DFT results

LC-ωPBE-D3(BJ)/SMD//B3LYP-D4 run on the aqueous cleavage of the Zn-O bond of Zn(OH)(H2O)2-OGa(OH)2(H2O) (a cluster model of an oxide of In, Ga, Zn or Sn, such as IGZO or ITO) by oxalic acid, 3 further explicit waters, etchant at 1 mol/L, a path on which the metal first binds the new group (remark: this method missed its lab check; includes the metal's uptake of water; the metal may hold too few waters; forms with a further bridge, which can be much lower, were left out) finished: Gibbs energy of the reactant complex relative to the separated reactants (25 °C) = -40.0 kJ/mol, Gibbs energy of the first transition state relative to the separated reactants (Zn-O forms, 25 °C) = -28.0 kJ/mol, Gibbs energy of the first intermediate relative to the separated reactants (with the bond whole and a new group other than water on the metal, 25 °C) = -55.4 kJ/mol, Gibbs energy of the second transition state relative to the separated reactants (Zn-O forms, 25 °C) = -39.2 kJ/mol, Gibbs energy of the second intermediate relative to the separated reactants (with the bond whole and a new group other than water on the metal, 25 °C) = -57.9 kJ/mol, Gibbs energy of the third intermediate relative to the separated reactants (with the bond whole and a new group other than water on the metal, 25 °C) = -67.5 kJ/mol